GGA-PBEsol predicts that randomly placed Cl atoms on Si sites in NiSi2 [Fm-3m] (c = 2.9/100 per lattice site, or 4% relative to Si sites only) (remark: many defects may have changed form on relaxing) has a density of states at the Fermi level of 0.29 states/(eV atom).
r²SCAN predicts that a free-standing 1.78 nm thick (001) film of TiSi2 [Cmcm] (number of atomic layers N = 10) has a density of states at the Fermi level of 0.219 states/(eV atom).
r²SCAN predicts that a free-standing 1.05 nm diameter [010] nanowire of Ni2Si [Pnma] (Ni20Si10 per period, 30 atoms in total) (remark: magnetic here, unlike the bulk, perhaps spuriously; functionals differ widely on its moments; its moments gain little, and may vanish with more k-points) has a density of states at the Fermi level of 0.453 states/(eV atom).
LDA on PBEsol geometries gives randomly placed I atoms on Mo sites in Mo [Im-3m] (defect-to-lattice-site ratio 3.0:100) a density of states at the Fermi level of 0.62 states/(eV atom).
r²SCAN predicts that a free-standing 1.12 nm thick (111) film of OsAl [Pm-3m] (13-layer slab, Al-terminated on both sides) has a density of states at the Fermi level of 0.750 states/(eV atom).
GGA-PBEsol gives randomly placed Ir atoms on Cu sites in Cu [Fm-3m] (2.9 per 100 lattice sites) a density of states at the Fermi level of 0.31 states/(eV atom).
LDA on PBEsol geometries gives randomly placed Cu atoms on W sites in W [Im-3m] (6.0 per 100 lattice sites) a density of states at the Fermi level of 0.49 states/(eV atom).
RPBE on rescaled r2SCAN geometries gives a free-standing 0.57 nm diameter [100] nanowire of W2N [I41/amd] (W6N3 per period, 9 atoms in total) (remark: partly reconstructed from the ideal cut) a density of states at the Fermi level of 0.211 states/(eV atom).
r²SCAN predicts that a free-standing 0.87 nm diameter [2-1-10] nanowire of Ti [P63/mmc] (10 atoms per unit cell) (remark: magnetic here, unlike the bulk, perhaps spuriously; functionals differ widely on its moments; a lower magnetic state may have been missed) has a density of states at the Fermi level of 0.900 states/(eV atom).
r2SCAN on PBEsol geometries predicts that randomly placed Ru atoms on Zr sites in ZrN [Fm-3m] (12.0 per 100 lattice sites, or 24% of the Zr sites) has a density of states at the Fermi level of 0.25 states/(eV atom).
r²SCAN predicts that a free-standing 1.73 nm thick (100) film of NbAs [I41md] (number of atomic layers N = 10) (remark: magnetic here, unlike the bulk, perhaps spuriously; functionals differ widely on its moments) has a density of states at the Fermi level of 0.293 states/(eV atom).
r2SCAN on PBEsol geometries gives randomly placed Ar atoms on Al sites in CuAl2 [I4/mcm] (c = 2.9/100 per lattice site, or 4% relative to Al sites only) (remark: many defects may have changed form on relaxing) a density of states at the Fermi level of 0.31 states/(eV atom).